Calculations on vacancy-mediated Mn diffusion in orthorhombic titanium monosilicide (Pnma, orthorhombic) (Ti-site substitution plus Ti vacancy, b < c < a cell convention) with r2SCAN meta-GGA yield a Bader charge of Mn (in the lowest state) of 0.55 e, a magnetic moment of Mn (in the lowest state) of 3.15 μB, a relaxation volume (in the lowest state) of -4.1 Å³, a shortest Mn-Si distance (in the lowest state) of 2.52 Å and a shortest Mn-Ti distance (in the lowest state) of 3.22 Å. With r2SCAN with HSE06 band edges, we obtain for the $\mathrm{Pt_{Mg}}$ defect in orthorhombic ordered Mg$_{0.5}$Zn$_{0.5}$O (Pmc2$_1$, orthorhombic) (alloy with ordered site occupancies) (remark: such peaks were too low in GaN) an emission peak if radiative (hole capture at charge 0) of 1.18 eV. With r2SCAN+rVV10, we obtain for Ru(EtCp)2 adsorbed on fluorinated monoclinic HfO2(001), with 7.6 bridging F per nm² (molecular adsorption, coverage 0.95 nm⁻²) (remark: one of several forms of this termination; the surface is metastable, as it has a lower form) a deformation energy of the surface of 0.18 eV, a deformation energy of the adsorbate of 0.06 eV, an interaction energy of the deformed adsorbate and surface of -1.20 eV and a nonlocal dispersion term of the adsorption energy of -0.65 eV. Calculations on oxygen-vacancy–hydrogen complex near the interface of an amorphous La$_2$O$_3$ film on amorphous SiO$_2$ (6.0 Å into the a-SiO$_2$ from interface 1) with r2SCAN meta-GGA (remark: one site in one model; includes a wider rearrangement of the stack; not checked against measurements) yield a binding energy (positive if bound) relative to interstitial H 3.5 Å into the amorphous SiO2 (Fermi level at the CBM of amorphous La2O3) of 0.16 eV. Calculations on a CoAl(001)/PbZr$_{0.5}$Ti$_{0.5}$O$_3$(001)/CoAl(001) capacitor (P4mm film, Co-terminated electrodes) under short-circuit boundary conditions (16 cation planes thick, ending in (Zr,Ti)O2 below and PbO above, ordered alloy, CsCl-type CoAl strained to fit the film, abrupt single-domain model, polarized away from the top interface) with PBEsol on r2SCAN+rVV10 geometries (remark: not checked against measurements; sensitive to spin; a band edge is near the Fermi level in r2SCAN+rVV10, so carriers may spill into the film) yield an out-of-plane electric field in the film (negative if it opposes the polarization) of -3.9 MV/cm. With G0W0@ωB97X-D3(BJ)//ωB97X-D3(BJ), we obtain for gaseous Co(SiCl3)(CO)2 (name: dicarbonyl(trichlorosilyl)cobalt) (remark: not checked against measurements; a ground state's spin is unsure) a binding energy of occupied level 1 (counted from the highest, with levels of like energy grouped) of 8.4 eV, a binding energy of occupied level 2 (counted from the highest, with levels of like energy grouped) of 8.9 eV, a binding energy of occupied level 3 (counted from the highest, with levels of like energy grouped) of 9.0 eV, a binding energy of occupied level 4 (counted from the highest, with levels of like energy grouped) of 9.3 eV, a binding energy of occupied level 5 (counted from the highest, with levels of like energy grouped) of 10.5 eV and a binding energy of occupied level 6 (counted from the highest, with levels of like energy grouped) of 10.7 eV. Calculations on the $\mathrm{Ir_{Al}}$ defect in monoclinic ordered Sc$_{0.125}$Al$_{0.875}$N (Cm, monoclinic) (ordered alloy, Wyckoff position 2a, coordinated by 4 N at an average distance of 1.91 Å) with DD-RSH-CAM yield a distance from the Ir atom to its nearest neighbour, N (charge 0) of 2.01 Å, a displacement of the Ir atom from the lattice site (charge 0) of 0.42 Å, a distance from the Ir atom to its nearest neighbour, N (charge -1) of 2.14 Å, a displacement of the Ir atom from the lattice site (charge -1) of 0.18 Å, a distance from the Ir atom to its nearest neighbour, N (charge -2) of 2.07 Å and a displacement of the Ir atom from the lattice site (charge -2) of 0.44 Å. With RPBE//r2SCAN+rVV10, we obtain for the etch step *Ga + *AsH + HF(g) + NH3(g) → *Ga-F + *AsH-H + NH3(g) (HF splitting its H-F bond over Ga and AsH, with NH3 as the proton's relay) on GaAs(100)-(2×2), ending in As dimers with one H each (1.28 nm² cell) (remark: not checked against measurements; a higher saddle may lie on the way; a lower path may exist; the saddle covers only a later part of the step; the saddle covers only part of the step) a reverse barrier (from the adsorbed products) of 0.52 eV. Calculations on zb-BeO:Mg with Mg on 25% of cation sites (σ = 0, single SQS configuration, Be$_{36}$Mg$_{12}$O$_{48}$) with DFT-LDA (remark: not checked against measurements) yield a lattice constant a of 3.952 Å. With LAK on r2SCAN geometries, we obtain for a Zn atom (bonded to 5 O; 3.62 Å from the defect) at an O vacancy with one H 3.5 Å away (charge -1; as H on metal; the missing O was bonded to 1 In and 2 Ga; the metals nearest to the vacant site are In at 1.5 Å, Ga at 1.7 Å, In at 2.6 Å, Ga at 2.9 Å and Ga at 3.2 Å) in amorphous In-Ga-Zn oxide (In:Ga:Zn = 1:2:1) (remark: such values missed their lab check; a learned potential made the glass; metals trap two of the electrons, and in HSE06 such forms are almost never as stable as charge +1) a quadrupole coupling C_Q of ⁶⁷Zn of 11.8 MHz. Calculations on the polar Pca2₁ phase of Hf$_{0.5}$Zr$_{0.5}$O$_2$ with 9.38 cat.% Al and 9.38 cat.% V (σ = 0, single SQS configuration, Hf$_{13}$Zr$_{13}$Al$_3$V$_3$O$_{64}$) with DFT (PBEsol) (remark: linear only in small fields) yield a mean static permittivity (at fixed strain) of 32.5, a static permittivity along the long axis a (at fixed strain) of 32.6, a static permittivity along b (at fixed strain) of 30.7 and a static permittivity along the polar axis c (at fixed strain) of 34.0. With transition-state theory on r2SCAN+rVV10, we obtain for the reaction O-AlH2(NEtMe2)* + NH3 → O-AlH(NH2)(NEtMe2)* + H2 (co-reactant's ligand exchange; following O-H* + AlH3(NEtMe2) → O-AlH2(NEtMe2)* + H2; the grafted Al is bonded to one O of the surface) on SiO$_2$(101) (α-cristobalite, 4.9 single silanols/nm²) (A$_{cell}$ = 1.63 nm²) (remark: this method missed its lab check on barriers; a lower path may exist) a log10 of the rate of crossing the barrier in s⁻¹ (from the gas at 1 Torr, per free site, 100 °C) of 3.7, a log10 of the rate of crossing the barrier in s⁻¹ (from the gas at 1 Torr, per free site, 200 °C) of 3.3, a log10 of the rate of crossing the barrier in s⁻¹ (from the gas at 1 Torr, per free site, 300 °C) of 3.0, a log10 of the rate of crossing the barrier in s⁻¹ (from the gas at 1 Torr, per free site, 400 °C) of 2.9, a log10 of the rate constant of crossing the barrier in s⁻¹ (from the adsorbed state, 100 °C) of 4.6 and a log10 of the rate constant of crossing the barrier in s⁻¹ (from the adsorbed state, 200 °C) of 6.1. Calculations on a free-standing 0.76 nm thick (10-10) film of Ni2Al3 (P-3m1) (7 atomic layers, both faces Al-terminated) with r2SCAN meta-GGA yield a relaxed interlayer spacing (layers 1 and 2 from the top) of 1.093 Å, a relaxed interlayer spacing (layers 2 and 3 from the top) of 1.168 Å and a relaxed interlayer spacing (layers 3 and 4 from the top) of 1.150 Å. With r2SCAN meta-GGA, we obtain for $\mathrm{Cl_{O}}$–$\mathrm{V_{Zr}}$ in m-zirconium oxide (O site (3 × Zr, 2.05–2.16 Å), q = -1) a Bader charge of O (mean over 2 atoms 3.2 Å from the defect's centre, the lower in value of 2 sorts there) of -1.38 e, a Bader charge of O (mean over 2 atoms 3.2 Å from the defect's centre, the higher in value of 2 sorts there) of -1.30 e, a Bader charge of O (one atom 3.3 Å from the defect's centre) of -1.31 e, a Bader charge of O (one atom 3.4 Å from the defect's centre) of -1.30 e, a Bader charge of O (one atom 3.5 Å from the defect's centre) of -1.30 e and a Bader charge of Zr (one atom 4.0 Å from the defect's centre) of 2.64 e. With RPBE, we obtain for O diffusion along the Σ27 (115)[1-10] symmetric tilt grain boundary in fcc Cu (remark: the same calculation in r2SCAN missed its lab check) an activation energy including any defect formation (along [1-10]) of 0.29 eV, an activation energy including any defect formation (along [55-2]) of 1.06 eV, an activation energy in the easiest direction minus the bulk's of -0.18 eV and an activation energy in the easiest direction minus the bulk's, plus the segregation energy of -0.84 eV. Calculations on Ru(PF$_3$)$_3$(ads) → Ru(PF$_3$)$_2$(ads) + PF$_3$(ads) on mixed-terminated (Al/Ru) RuAl(110) with optB88-vdW//rev-vdW-DF2 (remark: the same calculation in rev-vdW-DF2 missed its lab check) yield an activation barrier from the adsorbed reactant of 0.14 eV. With r2SCAN meta-GGA, we obtain for an O atom (of a hydroxyl; neighbours Zn at 1.99 Å (which has 4 O), In at 2.23 Å (6 O), In at 2.35 Å (5 O); H at 0.980 Å; 0.98 Å from the defect) at interstitial H (charge -1; as a hydroxyl; nearest metals Zn at 2.2 Å, Zn at 2.2 Å, Zn at 2.6 Å, In at 2.7 Å and In at 2.9 Å) in amorphous In-Zn oxide (In:Zn = 1:2) (remark: not checked against measurements; a learned potential made the glass; it may ionize in a larger cell; metals trap two of the electrons, and in HSE06 such forms are almost never as stable as charge +1; without the cell's charged background, about 0.2 eV higher per unit of positive charge; with the core hole its sign may differ) an initial-state O 1s binding-energy shift (relative to its element's mean in the defect-free film) of 0.90 eV and an initial-state O 1s binding-energy shift (relative to the same atom without the defect) of 1.07 eV. Calculations on Pt(OH)Cl(CO)$_2$ + H$_2$O → Pt(OH)$_2$(CO)$_2$ + HCl (gas-phase protonolysis) with ωB97M-V on a saddle from the learned potential OrbMol-v2 (remark: not checked against measurements; DFT didn't confirm this saddle) yield a transition-state electronic energy relative to the separated reactants (singlet path, step 1 of 2) of 58.2 kJ/mol and a transition-state electronic energy relative to the separated reactants (singlet path, step 2 of 2) of 55.1 kJ/mol. With DFT (PBEsol), we obtain for the [-12-10] step (for a miscut toward (0001)) on the (10-11) surface of hexagonal cobalt metal (P6$_3$/mmc, hexagonal) ((20-23) vicinal slab, no reconstruction, step height 1 layer, terrace width 10.0 Å, short first interlayer spacing on the terrace, second-lowest-energy step-edge termination (PBEsol), minimum coordination number 7 at Co, evaluated at the Co site of coordination number 10 within 2.92 Å) an outward displacement from the bulk site (normal to the vicinal surface) of 0.05 Å, a mean change in its bond lengths from the bulk of -0.2 %, a centre of its occupied d states (relative to the Fermi level) of -2.10 eV and an atomic magnetic moment of 1.68 μB. With G0W0@ωB97X-D3(BJ)//ωB97X-D3(BJ), we obtain for gaseous tBuOH (name: tert-butanol) a binding energy of occupied level 1 (counted from the highest, with levels of like energy grouped) of 10.5 eV, a binding energy of occupied level 2 (counted from the highest, with levels of like energy grouped) of 11.7 eV, a binding energy of occupied level 3 (counted from the highest, with levels of like energy grouped) of 12.7 eV, a binding energy of occupied level 4 (counted from the highest, with levels of like energy grouped) of 12.9 eV, a binding energy of occupied level 5 (counted from the highest, with levels of like energy grouped) of 13.3 eV and a binding energy of occupied level 6 (counted from the highest, with levels of like energy grouped) of 13.7 eV. With r2SCAN ΔSCF on r2SCAN+rVV10 geometries, we obtain for a surface Si atom (bonded to 3 N, and to O of the adsorbate; 1.3 Å below the adsorbate-free surface's top heavy atom) beside adsorbed atomic O on β-Si3N4(10-10) with 4.5 NH2 and 4.5 NH per nm² (coverage 0.76 per nm²) (remark: its lab check passed, but had no case like this; at best metastable, as a reacted form is lower; a bond of the surface opens) a core-level Si 2p3/2 binding energy (from the vacuum level of the adsorbate-free surface, calibrated to one measured line) of 105.88 eV, a core-level Si 2p3/2 binding-energy shift (relative to the substrate's own line) of 0.31 eV, an initial-state part of the Si 2p3/2 shift (relative to the substrate's own line) of 0.10 eV and a final-state (screening) part of the Si 2p3/2 shift (relative to the substrate's own line) of 0.21 eV. With ωB97X-D3(BJ), we obtain for gaseous SbMe2(NHtBu)⁺ (doublet, cation of: (tert-butylamido)dimethylantimony) a shortest Sb-C distance (center to ligand) of 2.111 Å, a longest Sb-C distance (center to ligand) of 2.118 Å, a Sb-N distance of 1.991 Å, a C-Sb-C angle of 103 degrees, a smallest C-Sb-N angle of 98 degrees and a largest C-Sb-N angle of 105 degrees. With r2SCAN meta-GGA, we obtain for a Zn atom (bonded to 4 O; 3.17 Å from the defect) at interstitial H (charge +1; as a hydroxyl; nearest metals In at 2.6 Å, In at 2.6 Å, In at 2.7 Å, Zn at 2.8 Å and Zn at 2.9 Å) in amorphous In-Zn oxide (In:Zn = 2:1) (remark: such values missed their lab check; a learned potential made the glass) a quadrupole coupling C_Q of ⁶⁷Zn of 8.0 MHz and a field-gradient asymmetry η of 0.83. Calculations on the aqueous cleavage of the Si-O bond of Si(OH)3-OB(OH)3⁻ (a cluster model of borosilicate glass) by HF with H3PO4 (associative reaction path, 1 M etchant as a preformed complex, 3 added explicit waters) with r2SCAN-D4/SMD//B3LYP-D4 (remark: this method missed its lab check; the change with temperature is unreliable) yield a log10 of the Eyring rate per bond in s⁻¹ (80 °C, 1 mol/L of preassociated etchant) of 4.3 and a log10 of the Eyring rate per bond in s⁻¹ (160 °C, 1 mol/L of preassociated etchant) of 5.8.